Calculated properties

Compound, Symmetry, Case, Method, Remark, Result, measured
TiGeSi, F222, -, r2SCAN, -, volume 14.9 Å3/atom, -
Ca2CuO2Br2, -, "Se_Br in a sheet, sublattice concentration 1/8", optB88-vdW, doubtful, work function 5.74 eV, -
B2 NiAl, -, -, PBE, doubtful: it includes the strain energy of another functional's geometry, ΔH_f -0.64 eV atom⁻¹, formation enthalpy -121 kJ/mol
beta-Ga2O3(001) surface, No. 12, d_slab = 5.6 Å, LDA, -, surface energy per unit area 1.06 J/m2, -
ZnSiN2, No. 156, "Al_Si, at a (0001) biaxial strain of +1.2% (ordered structure's axes), site fraction 1/9", SevenNet-l3i5 (machine-learned potential), -, substitution energy E_sub -0.62 eV, -
GeSb2Se2Te2, No. 160, "nanosheet, 1 ML", LDA, doubtful, ionization potential (IP) 5.33 eV, -
GaAl2P2N(100) surface, No. 44, d_slab = 5.4 Å, LDA, -, EA 5.08 eV, -
CoNiSi4, No. 12, -, r2SCAN, doubtful: it includes the strain energy of another functional's geometry, ΔH_f -0.43 eV atom⁻¹, -